Calculated properties

| crystal | space group | system | method | result | measured |
|---|---|---|---|---|---|
| CuPt2NiAl4 | Cmmm | - | DFT-PBEsol | mean atomic volume 13.3 Å3/atom | - |
| ordered GeS1.5Se0.5 | - | sheet | hybrid DFT (HSE06) | theoretical bandgap 0.87 eV | - |
| ordered Ga0.8Al0.2As | I-4 | (001) in-plane biaxial strain of +0.5% | GFN1-xTB (tight binding) | mean atomic volume 23.7 Å3/atom | - |
| NbWGe2Si2 | C2/m | -0.8% biaxial strain in the (001) plane | DFT (LDA) | average DOS within approximately ±0.2 eV of the Fermi level 0.269 states/eV per atom; strain energy per atom 2.395 meV atom⁻¹; mean in-plane stress σ∥ (positive = tensile) -3.320 GPa | - |
| Bi2Te3-type diindium tritelluride | - | at p = 1 GPa | r2SCAN+D3(BJ) | a 4.246 angstrom; c lattice constant 28.81 angstrom; volumetric mass density 6.781 g/cm^3; average nearest-neighbor distance 2.920 angstrom; distance from indium to the closest atom in its first coordination shell 2.870 angstrom; longest In bond length in the first coordination shell 3.121 angstrom | In2Te3 (fcc, F-43m) at ambient pressure: density = 5.78 g/cm³; In2Te3 (tetradymite type, R-3m): a = 4.27, c = 29.65 Å (high-pressure phase) |
| orthorhombic SiSe2 | Ibam | - | r2SCAN+D3(BJ) | lowest zone-center optical phonon frequency (negative if imaginary) 51.66 1/cm | - |
| Ba1 O6 Pb1 Sn2 | Amm2 | (001) in-plane biaxial strain of -0.5% | DFT (r2SCAN) | conduction-band effective mass 0.27 m_0 | - |
| Ga2Al3P5 | Cm | +0.75% uniaxial strain along [100] | rSCAN | strain energy per atom 0.531 meV atom⁻¹; tension-positive uniaxial stress 1.186 GPa | - |
| At1 Br2 Cl1 | Cmc21 | - | HISS+SOC | conduction-band effective mass 0.84 m_0 | - |
| ordered K0.5Rb0.5SeO4F | P1 | (010) in-plane biaxial strain of -3% | HSEsol | theoretical bandgap 5.19 eV | - |
| Co7 Ir2 Ni1 | P3m1 | at p = 20 GPa | DFT (LDA) | theoretical bandgap 0.00 eV | - |
| Au2 Bi1 Sr2 | Immm | - | RPA@r2SCAN | formation energy from the elements -0.77 eV/atom | - |